DFT results

ordered Sn$_{0.2}$Ge$_{0.8}$Te (#12) was studied in SevenNet-l3i5 (machine-learned potential), where its E$_{f}$ equals -0.12 eV per atom.
Within DFT-HSE06, Pb3Cd2Se5 (R-3m) is found to have an E$_{f}$ of -0.60 eV per atom.